{"compound": "HfTaAlC", "space_group": "P-6m2", "method": "MACE-MPA-0 (machine-learned potential)", "bulk modulus [GPa]": 161}